First-principles data

Task: estimate the r²SCAN result for diffusion of interstitial beryllium in tantalum(III) nitride (TaN) (P-6m2).
Answer: net atomic charge of Be from Bader analysis, lowest-energy state 1.06 e, local magnetic moment on Be in the most stable configuration 0 μB, ground-state relaxation volume 6.0 Å^3 and d_min(Be-N) in the lowest-energy configuration 1.68 Å

Task: estimate the r²SCAN result for substitutional beryllium on the nitrogen site (Be(N)) in hafnium(III) nitride (HfN) (Fm-3m).
Answer: QTAIM atomic charge q(Be) -1.19 e, local magnetic moment on Be 0 μB, relaxation volume 6.9 Å^3 and nearest Be–Hf separation 2.29 Å